Computed values

RbMgSbI6 [P312] by r2SCAN+D3(BJ)-ATM → lowest optical phonon frequency at Γ (imaginary shown as negative) 21.74 1/cm, ⟨ε$_{∞}$⟩ 4.163, orientationally averaged refractive index in the long-wavelength limit 2.040, linear birefringence (e-ray index minus o-ray index) -0.248